Simulation summary

Within TPSS, a neutral P interstitial in AlBNP (R3m) (28-atom cell) (remark: doubtful) is found to have a net spin moment of the cell of 0.458 μB and a largest spin moment on one atom of 0.092 μB.

A film with its surfaces parallel to the (110) planes of Ge2NiTi (approximately 10 Å thick, indexed in the ordered unit cell, with Co on the outermost Ni sites) was studied in GGA-PBE, where its work function equals 4.45 eV.

The (0 0 1) surface of orthorhombic zirconium disilicide (ZrSi2) (Cmcm) (9.1-Å-thick slab) was studied in DFT-LDA, where its work function equals 4.57 eV. Experimentally, ZrSi2 (Cmcm) has a work function of 3.95 eV.

Neutral V_Ga in wurtzite gallium nitride (P63mc) (36 atoms/cell) was studied in GGA-PBE, where its net spin moment of the cell equals 3 μB and its largest spin moment on one atom equals 0.238 μB.